First-principles data

We ran rev-vdW-DF2 on the reaction MoH(NH3)Cp2* → MoHCp2* + NH3* on Mo/N-terminated β-Mo2N(001) and found that its Mo-N distance in the transition state (breaking bond) is 3.46 Å, its magnitude of the transition state's imaginary frequency (rigid slab) is 78 cm-1, its net Bader charge on the adsorbate in the transition state is -1.66 e and its zero-point correction to the forward barrier is -0.09 eV.